Calculated properties

Formula  Symmetry  Functional  Remark  Result
ZrNbWPd  Immm  GGA-PBEsol  -  N(E) within ~0.2 eV of E_F 0.765 states/eV per atom
Hf2ZrSSe5  Cm  optB86b-vdW  doubtful: it includes the strain energy of another functional's geometry  formation enthalpy -1.4 eV per atom
alpha-zinc pyrovanadate  -  r²SCAN  -  wavenumber of the lowest-lying optical phonon at the Brillouin zone centre (negative if imaginary) 73.61 1/cm; mean electronic dielectric constant ε_∞ 4.148; polarization-averaged long-wavelength refractive index 2.037
tetragonal Cu4HfMgZn2  P4/mmm, tetragonal  r²SCAN  -  formation enthalpy -0.1 eV per atom
tetragonal HfPdTiZr  P4mm, tetragonal  SOGGA11  -  formation enthalpy -0.3 eV per atom
orthorhombic LuNO2Ti  I212121, orthorhombic  HISS  -  compression modulus 224 GPa
orthorhombic NO4Rb2Tl  Imm2, orthorhombic  HSE06+BSE  -  electron–hole binding energy of the lowest direct excitonic state 0.856 eV; energy of the lowest optically active exciton 3.808 eV; index of refraction at 589 nm (excitons included) 2.055
orthorhombic Al2PtRu2Ti  Cmmm, orthorhombic  r²SCAN  -  volume per atom 14 A^3/atom